Computed values

Crystal  Symmetry  Case  Method  Electron work function [eV]  experiment
TiBaH4  R-3m, No. 166  (11-20) surface, thickness t = 6.9 Å  BLYP  0.27  -
ordered Hf1.5Zr0.5CN  C2/m, No. 12  (010) surface, thickness t = 8.1 Å  hybrid DFT (HSE06)  2.98  -
SnFrAs  P6_3mc, No. 186  (10-10) surface, thickness t = 14.6 Å  DFT (r2SCAN)  2.81  -
ZnAu2Y3  P4/mmm, No. 123  (110) surface, thickness t = 7.5 Å  DFT-PBEsol  3.46  -
SrZn2Sn2  P21/m  (010) surface, 6.8 Å film  DFT-PBEsol  4.05  -
AgSr5O6  C2/m, No. 12  (010) surface, thickness t = 5.3 Å  r²SCAN+D4  1.97  -
CrBr2  P42/mnm  (001) surface, 5.6 Å film  vdW-DF2  5.73  -
CaAg2GaS4  I-42m  (100) surface, 10.2 Å film  DFT-PBEsol  6.14  -
Ru2BaGe2  Fddd, No. 70  (010) surface, thickness t = 7.9 Å  DFT-PBEsol  3.85  -
La3Bi2Se  -  (10-10) film, about 12 Å thick (on the ordered crystal's own axes), with Sb for the outermost Bi  DFT-PBEsol  3.12  -
NiZrSi2  Cmcm, No. 63  (001) surface, thickness t = 13.4 Å  DFT (r2SCAN)  4.43  -
Ga2Ti3N  P4_132, No. 213  (001) surface, thickness t = 8.5 Å  r²SCAN+rVV10  3.85  -
MoTaSe4  Pmma, No. 51  nanosheet, 4-layer stack  OFR2  5.47  -
InPt2Y  P2_1/m, No. 11  (010) surface, thickness t = 6.5 Å  r²SCAN+SOC  4.01  -
Sr4Te3  R-3m  (10-11) surface, 11.9 Å film  DFT (r2SCAN)  2.98  -
IrTaHf2  P4/mmm, No. 123  (110) surface, thickness t = 4.6 Å  DFT (r2SCAN)  4.08  -
Sr3BaSb2O  I4mm, No. 107  (100) surface, thickness t = 7.4 Å  TASK  2.66  -
GaAu2Mn  Fm-3m, No. 225  (110) surface, thickness t = 6.7 Å  optPBE-vdW  4.71  -
In5Ag  P4/mmm, No. 123  (110) surface, thickness t = 6.9 Å  r²SCAN+rVV10  4.20  -
Y2RuNi  P4/mmm  (110) surface, 9.5 Å film  hybrid DFT (HSE06)  3.34  -
Sn6Cu4AuCo  C2/m, No. 12  (100) surface, thickness t = 12.5 Å  HSE12  4.52  -
Sn2Pd4La  P4_2/mnm, No. 136  (100) surface, thickness t = 8.0 Å  hybrid DFT (HSE06)  3.77  -
α-boron  -  (10-11) surface, thickness t = 12.0 Å  DFT (r2SCAN)  4.71  B (phase not stated): work function 4.6 eV (mean of literature values, surface cleanliness less certain)
WTaN2  Cmc2_1, No. 36  (110) surface, thickness t = 12.2 Å  HISS  3.67  -